DFT results

BEEF-vdW, on RPBE's structures gives ThRu$_3$C(100) surface (#221) a BEEF-vdW nitrogen adsorption energy E$_{ads}$ of -1.20 eV.